Relaxed structures from a DFT study of interstitial O at the Ga core of the 30° Shockley partial in GaAs (F-43m)

They can include metastable forms and reference structures, such as a clean host or a free molecule. Learned potentials proposed many of the starting structures, and made any amorphous part.

The defect in the perfect supercell (As288Ga288O, charge -2), relaxed in r2SCAN:
577
Lattice="20.8284 -19.6372 0 20.8284 19.6372 0 0 0 16.0337" pbc="T T T"
As 20.827 -17.185 -0.001
Ga 23.139 -16.366 0
As 16.199 -13.908 0
As 23.141 -13.91 0
Ga 18.512 -13.092 0
Ga 25.456 -13.091 0
As 11.572 -10.632 -0.001
As 18.513 -10.636 0
As 25.456 -10.637 0
Ga 13.886 -9.816 -0.001
Ga 20.828 -9.819 -0.001
As 13.887 -7.361 -0.001
As 20.826 -7.364 -0.001
As 27.762 -7.364 0.004
Ga 9.26 -6.543 0.001
Ga 16.201 -6.544 -0.001
Ga 30.078 -6.549 0.001
As 9.261 -4.088 -0.001
As 16.201 -4.09 -0.001
As 23.14 -4.093 0.001
As 30.087 -4.092 -0.001
As 37.032 -4.106 0.013
Ga 4.633 -3.274 0.003
Ga 11.573 -3.269 -0.001
Ga 18.516 -3.273 -0.001
Ga 25.456 -3.275 0.002
As 4.63 -0.818 0
As 11.574 -0.816 0
As 18.518 -0.82 -0.001
As 25.46 -0.819 0
As 32.401 -0.818 -0.001
As 39.341 -0.822 -0.001
Ga 6.942 0.002 0
Ga 13.888 0.004 0
Ga 20.833 -0.002 0
Ga 34.716 0.009 0.001
As 6.944 2.457 0
As 13.889 2.456 0
As 20.834 2.45 0.002
As 27.774 2.455 0
As 34.711 2.465 0.003
Ga 9.258 3.278 0
Ga 16.207 3.272 0.003
Ga 23.148 3.273 -0.001
Ga 30.088 3.277 0.002
As 9.26 5.731 -0.001
As 16.209 5.72 0.005
As 23.148 5.726 0
As 30.086 5.733 0.001
Ga 25.46 6.546 0
Ga 11.577 6.553 -0.002
Ga 18.519 6.555 0
As 11.576 9.004 -0.001
As 25.461 9 0
Ga 20.826 9.822 0.002
Ga 27.772 9.821 -0.001
As 13.902 12.276 0.013
As 27.777 12.275 0.002
Ga 23.136 13.087 0
As 23.154 15.544 0.005
Ga 20.824 19.631 -0.002
Ga 19.668 -16.369 2.004
As 19.669 -13.911 2.004
As 26.615 -13.908 2.004
Ga 15.043 -13.09 2.004
Ga 21.983 -13.093 2.004
As 15.042 -10.634 2.004
As 21.984 -10.638 2.004
As 28.931 -10.634 2.004
Ga 10.416 -9.816 2.004
Ga 17.356 -9.817 2.004
Ga 24.299 -9.82 2.004
As 10.419 -7.361 2.004
As 17.357 -7.363 2.004
As 24.292 -7.365 2.004
As 31.246 -7.359 2.004
Ga 33.574 -6.551 2.004
Ga 12.731 -6.543 2.004
Ga 19.671 -6.546 2.004
Ga 26.606 -6.547 2.004
As 5.795 -4.091 2.004
As 12.731 -4.088 2.004
As 19.67 -4.092 2.004
As 26.615 -4.091 2.004
As 33.559 -4.092 2.004
Ga 8.105 -3.27 2.004
Ga 15.044 -3.27 2.004
Ga 21.985 -3.275 2.004
Ga 28.936 -3.276 2.004
Ga 35.882 -3.286 2.004
As 1.157 -0.821 2.004
As 8.103 -0.816 2.004
As 15.046 -0.817 2.004
As 21.989 -0.822 2.004
As 28.93 -0.818 2.004
As 35.868 -0.822 2.004
Ga 3.468 -0.002 2.004
Ga 10.416 0.005 2.004
Ga 17.362 -0.002 2.004
Ga 24.305 -0.001 2.004
Ga 31.249 -0.005 2.003
Ga 38.182 -0.008 2.004
As 17.364 2.448 2.004
As 3.471 2.454 2.004
As 10.418 2.458 2.004
As 24.304 2.453 2.004
As 31.243 2.456 2.004
As 38.183 2.452 2.004
Ga 5.784 3.275 2.004
Ga 12.733 3.279 2.004
Ga 19.677 3.276 2.004
Ga 26.619 3.272 2.004
Ga 33.555 3.282 2.004
As 12.733 5.731 2.004
As 19.676 5.728 2.004
As 26.618 5.727 2.004
As 33.555 5.737 2.004
Ga 21.989 6.548 2.004
Ga 8.103 6.55 2.004
Ga 15.051 6.553 2.004
Ga 28.93 6.551 2.004
As 15.051 9.003 2.004
As 21.989 9 2.004
As 28.931 9.005 2.004
Ga 10.421 9.825 2.004
Ga 17.371 9.827 2.004
Ga 24.3 9.819 2.004
As 17.353 12.277 2.003
As 24.301 12.273 2.004
Ga 19.669 13.078 2.004
Ga 26.613 13.091 2.004
As 19.673 15.539 2.004
Ga 21.982 16.358 2.004
As 20.827 -17.185 4.009
Ga 23.139 -16.366 4.008
As 16.199 -13.908 4.008
As 23.141 -13.91 4.008
Ga 18.512 -13.092 4.008
Ga 25.456 -13.091 4.008
As 11.572 -10.632 4.009
As 18.513 -10.636 4.008
As 25.456 -10.637 4.008
Ga 13.886 -9.816 4.009
Ga 20.827 -9.819 4.008
Ga 27.773 -9.818 4.01
As 13.887 -7.361 4.009
As 20.826 -7.364 4.009
As 27.762 -7.364 4.004
Ga 9.26 -6.543 4.007
Ga 16.201 -6.544 4.009
Ga 23.142 -6.548 4.011
Ga 30.078 -6.549 4.006
As 9.261 -4.088 4.009
As 16.201 -4.09 4.009
As 23.14 -4.093 4.007
As 30.087 -4.092 4.008
As 37.032 -4.106 3.995
Ga 4.632 -3.274 4.005
Ga 11.573 -3.269 4.009
Ga 18.516 -3.273 4.009
Ga 25.456 -3.275 4.006
Ga 32.412 -3.28 4.017
As 4.63 -0.818 4.008
As 11.574 -0.815 4.008
As 18.518 -0.82 4.009
As 25.459 -0.819 4.008
As 32.401 -0.818 4.008
As 39.341 -0.822 4.008
Ga 6.942 0.002 4.008
Ga 13.888 0.004 4.008
Ga 20.833 -0.002 4.007
Ga 27.777 -0.002 4.01
Ga 34.716 0.009 4.006
As 6.944 2.457 4.008
As 13.889 2.456 4.008
As 20.834 2.45 4.006
As 27.774 2.455 4.008
As 34.711 2.465 4.004
Ga 9.258 3.278 4.008
Ga 16.207 3.272 4.005
Ga 23.148 3.273 4.008
Ga 30.088 3.277 4.006
Ga 37.028 3.271 4.01
As 9.26 5.731 4.009
As 16.209 5.72 4.003
As 23.147 5.726 4.008
As 30.086 5.733 4.007
Ga 25.46 6.546 4.008
Ga 32.401 6.55 4.011
Ga 11.577 6.553 4.01
Ga 18.519 6.555 4.008
As 11.576 9.004 4.008
As 18.514 9.005 4.015
As 25.461 9 4.008
Ga 13.895 9.823 4.011
Ga 20.826 9.822 4.006
Ga 27.772 9.821 4.008
As 13.902 12.276 3.995
As 20.825 12.274 4.015
As 27.777 12.275 4.006
Ga 23.136 13.087 4.008
As 23.154 15.544 4.003
Ga 18.514 16.356 4.011
Ga 20.824 19.631 4.01
Ga 16.243 13.062 4.056
Ga 19.667 -16.366 6.013
As 19.67 -13.909 6.012
As 26.614 -13.909 6.012
Ga 15.043 -13.091 6.014
Ga 21.984 -13.092 6.012
As 15.043 -10.635 6.013
As 21.985 -10.636 6.012
As 28.929 -10.634 6.014
Ga 10.415 -9.815 6.013
Ga 17.357 -9.818 6.013
Ga 24.3 -9.819 6.013
As 10.416 -7.36 6.013
As 17.357 -7.363 6.013
As 24.301 -7.364 6.013
As 31.217 -7.36 6.011
Ga 33.535 -6.561 5.972
Ga 12.729 -6.543 6.013
Ga 19.671 -6.546 6.013
Ga 26.62 -6.549 6.018
As 5.788 -4.09 6.013
As 12.73 -4.088 6.013
As 19.672 -4.092 6.013
As 26.607 -4.093 6.008
As 33.563 -4.095 6.021
Ga 8.1 -3.271 6.013
Ga 15.044 -3.27 6.013
Ga 21.988 -3.274 6.013
Ga 28.923 -3.28 6.011
Ga 35.879 -3.245 5.972
As 1.157 -0.821 6.014
As 8.101 -0.816 6.012
As 15.045 -0.817 6.013
As 21.989 -0.82 6.013
As 28.933 -0.82 6.011
As 35.86 -0.794 6.011
Ga 3.467 -0.002 6.012
Ga 10.415 0.004 6.012
Ga 17.36 0.002 6.013
Ga 24.305 -0.002 6.013
Ga 31.249 0.01 6.011
Ga 38.183 -0.007 6.016
As 3.471 2.455 6.012
As 10.416 2.457 6.013
As 17.361 2.454 6.013
As 24.304 2.453 6.013
As 31.242 2.465 6.008
As 38.183 2.454 6.014
Ga 5.784 3.274 6.012
Ga 12.731 3.28 6.012
Ga 19.678 3.27 6.009
Ga 26.619 3.273 6.013
Ga 33.562 3.27 6.018
As 12.733 5.73 6.014
As 19.679 5.719 6.006
As 26.617 5.728 6.013
As 33.557 5.729 6.013
Ga 15.054 6.544 6.004
Ga 21.989 6.548 6.011
Ga 28.93 6.547 6.013
Ga 8.1 6.551 6.013
As 15.065 8.985 6
As 21.988 9.001 6.011
As 28.93 9.003 6.013
Ga 10.421 9.824 6.015
Ga 24.299 9.818 6.011
Ga 17.364 9.887 6.008
As 24.311 12.273 6.006
Ga 19.609 13.064 6.008
Ga 26.619 13.092 6.009
As 19.694 15.532 6
Ga 21.991 16.357 6.005
As 17.291 12.321 6.132
As 37.089 -4.011 7.92
As 13.831 12.19 7.92
Ga 20.827 -19.627 8.018
As 20.832 -17.173 8.017
Ga 23.143 -16.36 8.017
As 16.2 -13.909 8.017
As 23.144 -13.906 8.017
Ga 18.512 -13.092 8.017
Ga 25.458 -13.088 8.017
As 11.572 -10.634 8.017
As 18.514 -10.636 8.017
As 25.459 -10.635 8.017
Ga 13.886 -9.816 8.017
Ga 20.828 -9.818 8.017
Ga 27.775 -9.813 8.022
As 13.886 -7.361 8.017
As 20.828 -7.364 8.017
As 27.782 -7.361 8.018
Ga 9.257 -6.543 8.017
Ga 16.2 -6.544 8.017
Ga 23.145 -6.547 8.017
As 9.259 -4.088 8.017
As 16.201 -4.089 8.017
As 23.144 -4.092 8.017
As 30.067 -4.103 8.006
Ga 4.624 -3.274 8.018
Ga 11.572 -3.269 8.017
Ga 18.516 -3.272 8.017
Ga 25.461 -3.276 8.018
Ga 32.363 -3.245 7.998
As 4.628 -0.819 8.016
As 11.573 -0.816 8.017
As 18.517 -0.818 8.017
As 25.461 -0.82 8.017
As 32.406 -0.794 8.005
As 39.35 -0.795 8.026
Ga 6.939 0 8.017
Ga 13.887 0.004 8.017
Ga 20.833 0 8.017
Ga 27.779 -0.004 8.016
As 34.715 2.446 8.018
As 6.941 2.453 8.017
As 13.888 2.456 8.016
As 20.832 2.453 8.017
As 27.776 2.454 8.017
Ga 9.254 3.272 8.017
Ga 16.203 3.278 8.017
Ga 23.147 3.274 8.016
Ga 30.091 3.273 8.018
Ga 37.025 3.269 8.022
As 9.251 5.721 8.017
As 16.204 5.727 8.017
As 23.145 5.727 8.017
As 30.087 5.73 8.017
Ga 11.563 6.544 8.018
Ga 18.522 6.542 8.006
Ga 25.459 6.547 8.017
Ga 32.402 6.547 8.017
As 11.553 8.986 8.026
As 18.52 8.984 7.994
As 25.459 9.002 8.017
Ga 13.874 9.773 7.99
Ga 20.826 9.822 8.017
Ga 27.771 9.821 8.017
As 20.847 12.275 7.994
As 27.774 12.275 8.017
Ga 23.149 13.088 8.006
As 23.144 15.545 8.017
Ga 18.553 16.392 7.99
Ga 30.118 -6.571 8.073
Ga 34.75 -0.02 8.074
Ga 16.017 13.22 8.339
Ga 19.663 -16.368 10.021
As 19.67 -13.91 10.021
As 26.615 -13.908 10.021
Ga 15.043 -13.091 10.021
Ga 21.983 -13.091 10.021
As 15.043 -10.635 10.021
As 21.985 -10.636 10.021
As 28.938 -10.631 10.021
Ga 10.415 -9.816 10.021
Ga 17.357 -9.818 10.021
Ga 24.301 -9.818 10.021
Ga 31.242 -9.749 10.021
As 10.416 -7.361 10.021
As 17.357 -7.362 10.021
As 24.301 -7.364 10.021
As 31.381 -7.315 10.021
Ga 26.621 -6.552 10.021
Ga 12.729 -6.543 10.021
Ga 19.672 -6.545 10.021
Ga 33.936 -6.416 10.021
As 5.788 -4.09 10.021
As 12.73 -4.088 10.021
As 19.673 -4.091 10.021
As 26.617 -4.094 10.021
As 33.445 -4.012 10.021
Ga 35.875 -3.677 10.021
Ga 8.099 -3.271 10.021
Ga 15.044 -3.269 10.021
Ga 21.988 -3.274 10.021
Ga 28.938 -3.277 10.021
As 35.872 -0.965 10.021
As 1.157 -0.819 10.021
As 8.101 -0.817 10.021
As 15.045 -0.816 10.021
As 21.99 -0.82 10.021
As 28.933 -0.82 10.021
Ga 3.466 -0.002 10.021
Ga 10.414 0.004 10.021
Ga 17.36 0.003 10.021
Ga 24.306 -0.001 10.021
Ga 31.252 -0.005 10.02
Ga 38.119 -0.022 10.021
As 38.183 2.445 10.021
As 3.471 2.455 10.021
As 10.416 2.456 10.021
As 17.361 2.454 10.021
As 24.304 2.454 10.021
As 31.247 2.456 10.021
Ga 5.784 3.275 10.021
Ga 12.731 3.279 10.021
Ga 19.676 3.276 10.021
Ga 26.619 3.272 10.021
Ga 33.566 3.271 10.021
As 12.731 5.729 10.021
As 19.673 5.727 10.021
As 26.617 5.728 10.021
As 33.558 5.729 10.021
Ga 21.986 6.548 10.021
Ga 28.93 6.548 10.021
Ga 8.101 6.556 10.021
Ga 15.047 6.563 10.021
As 15.047 9.01 10.021
As 21.987 9.001 10.021
As 28.93 9.003 10.021
Ga 17.393 9.774 10.021
Ga 24.298 9.821 10.021
As 17.476 12.19 10.021
As 24.301 12.275 10.021
Ga 19.726 13.074 10.021
Ga 26.612 13.091 10.021
O 15.046 13.907 10.021
As 19.664 15.54 10.021
Ga 21.971 16.357 10.021
Ga 16.018 13.22 11.705
Ga 20.827 -19.627 12.024
As 20.833 -17.173 12.025
Ga 23.143 -16.36 12.025
As 16.2 -13.909 12.025
As 23.144 -13.906 12.025
Ga 18.512 -13.092 12.024
Ga 25.458 -13.088 12.024
As 11.572 -10.634 12.025
As 18.514 -10.636 12.025
As 25.459 -10.635 12.025
Ga 13.886 -9.816 12.025
Ga 20.828 -9.818 12.025
Ga 27.775 -9.813 12.019
As 13.886 -7.361 12.025
As 20.828 -7.364 12.025
As 27.782 -7.361 12.023
Ga 30.118 -6.57 11.968
Ga 9.257 -6.543 12.025
Ga 16.2 -6.544 12.025
Ga 23.145 -6.547 12.024
As 9.259 -4.088 12.025
As 16.201 -4.089 12.025
As 23.144 -4.092 12.025
As 30.067 -4.103 12.036
Ga 4.624 -3.274 12.024
Ga 11.572 -3.269 12.025
Ga 18.516 -3.272 12.025
Ga 25.461 -3.276 12.023
Ga 32.363 -3.245 12.043
As 4.628 -0.819 12.025
As 11.573 -0.816 12.025
As 18.517 -0.818 12.025
As 25.461 -0.82 12.025
As 32.407 -0.794 12.035
As 39.35 -0.794 12.015
Ga 6.939 0 12.025
Ga 13.887 0.004 12.025
Ga 20.833 0 12.024
Ga 27.779 -0.004 12.025
Ga 34.75 -0.02 11.967
As 34.716 2.446 12.023
As 6.941 2.453 12.025
As 13.888 2.456 12.025
As 20.832 2.453 12.025
As 27.776 2.454 12.025
Ga 9.254 3.272 12.025
Ga 16.203 3.278 12.024
Ga 23.147 3.274 12.025
Ga 30.091 3.273 12.023
Ga 37.025 3.27 12.019
As 9.251 5.721 12.025
As 16.204 5.727 12.025
As 23.145 5.727 12.025
As 30.087 5.73 12.025
Ga 11.563 6.544 12.024
Ga 18.522 6.542 12.035
Ga 25.459 6.547 12.024
Ga 32.402 6.547 12.024
As 11.553 8.985 12.016
As 18.52 8.984 12.047
As 25.459 9.002 12.025
Ga 20.826 9.822 12.025
Ga 27.771 9.821 12.025
As 20.847 12.275 12.047
As 27.774 12.275 12.025
Ga 23.149 13.088 12.035
As 23.144 15.545 12.025
As 37.09 -4.011 12.122
Ga 13.874 9.773 12.052
As 13.831 12.189 12.122
Ga 18.553 16.392 12.052
As 17.291 12.32 13.909
Ga 19.667 -16.366 14.029
As 19.67 -13.909 14.029
As 26.614 -13.909 14.029
Ga 15.043 -13.091 14.028
Ga 21.984 -13.092 14.029
As 15.043 -10.635 14.029
As 21.985 -10.636 14.029
As 28.929 -10.634 14.028
Ga 10.415 -9.815 14.028
Ga 17.357 -9.818 14.029
Ga 24.3 -9.818 14.028
As 10.416 -7.36 14.029
As 17.357 -7.363 14.029
As 24.301 -7.364 14.028
As 31.217 -7.36 14.031
Ga 12.729 -6.543 14.029
Ga 19.671 -6.546 14.028
Ga 26.62 -6.549 14.023
As 5.789 -4.09 14.029
As 12.73 -4.088 14.029
As 19.672 -4.092 14.029
As 26.606 -4.093 14.033
As 33.564 -4.095 14.02
Ga 8.1 -3.271 14.029
Ga 15.044 -3.27 14.029
Ga 21.988 -3.274 14.028
Ga 28.922 -3.28 14.031
As 1.157 -0.821 14.028
As 8.101 -0.816 14.029
As 15.045 -0.817 14.029
As 21.989 -0.82 14.029
As 28.933 -0.82 14.03
As 35.859 -0.793 14.03
Ga 3.467 -0.002 14.03
Ga 10.415 0.004 14.03
Ga 17.36 0.002 14.029
Ga 24.305 -0.001 14.028
Ga 31.249 0.01 14.03
Ga 38.183 -0.007 14.026
As 3.471 2.455 14.029
As 10.416 2.456 14.029
As 17.361 2.454 14.029
As 24.304 2.453 14.029
As 31.242 2.465 14.033
As 38.183 2.454 14.028
Ga 5.784 3.274 14.03
Ga 12.731 3.28 14.03
Ga 19.677 3.27 14.032
Ga 26.619 3.272 14.028
Ga 33.562 3.27 14.023
As 12.733 5.73 14.028
As 19.679 5.718 14.036
As 26.617 5.728 14.029
As 33.557 5.729 14.028
Ga 15.054 6.543 14.038
Ga 21.989 6.548 14.031
Ga 28.93 6.547 14.028
Ga 8.1 6.551 14.029
As 15.065 8.984 14.042
As 21.988 9 14.031
As 28.93 9.003 14.029
Ga 10.421 9.824 14.026
Ga 24.299 9.818 14.031
Ga 17.363 9.887 14.033
As 24.311 12.273 14.036
Ga 19.609 13.065 14.033
Ga 26.619 13.092 14.033
As 19.694 15.532 14.042
Ga 21.992 16.357 14.038
Ga 33.534 -6.561 14.069
Ga 35.88 -3.245 14.069
Ga 27.773 -9.818 16.032
Ga 23.142 -6.547 16.031
Ga 32.412 -3.28 16.023
Ga 27.777 -0.002 16.032
Ga 37.028 3.271 16.032
Ga 32.401 6.55 16.031
As 18.514 9.005 16.026
Ga 13.895 9.823 16.03
As 20.825 12.274 16.026
Ga 16.242 13.063 15.984
Ga 18.514 16.356 16.03
